Simulation summary

evGW0@PBEsol run on PbGe4O9 (space group C2), +1.2% uniaxial strain along [100] finished: calculated energy band gap = 5.43 eV
LDA (VWN) run on Ni3 Pu1 (space group Pm-3m, No. 221) (remark: doubtful) finished: magnetic moment per atom = 1.09 μB/atom
PET-MAD-S 1.6+D3(BJ) (machine-learned potential) run on Cd1 Cl6 In1 Rb1 (space group P312, No. 149) finished: elastic stiffness coefficient c44 = 9.06 GPa, Poisson's ratio νH in the Hill approximation = 0.325, polycrystalline longitudinal elastic wave velocity vl = 2.955 km/s, transverse wave speed cT in a polycrystalline solid = 1.504 km/s, Debye temperature from elastic wave velocities = 160.3 K
r2SCAN meta-GGA run on Pb3MgS4 (space group P4/mmm), +3% biaxial strain in the (001) plane finished: directionally averaged hole effective mass (harmonic mean) = 0.165 mₑ, E_strained − E_unstrained = 18.23 meV/atom, average in-plane stress (tensile positive) = 3.660 GPa
r²SCAN+rVV10 run on WMoTe4 (space group Amm2) finished: calculated energy band gap = 1.04 eV
r2SCAN meta-GGA run on Cd1 Pb3 Se4 (space group P4/mmm, No. 123), +1% isotropic strain within the (100) plane finished: E_strained − E_unstrained = 1.544 meV/atom, average in-plane stress (tensile positive) = 0.938 GPa
DFT (PBEsol) run on Pb1 Pd6 Sn1 Zn4 (space group C2/m, No. 12) finished: average DOS within approximately ±0.4 eV of the Fermi level = 0.397 states/eV per atom
rigid-ion Morse (force field) run on O3 Sn1 Sr1 (space group Imma, No. 74), under uniaxial strain of +1.2% in the [010] direction finished: E_strained − E_unstrained = 1.298 meV/atom, uniaxial stress (tension positive) = 2.601 GPa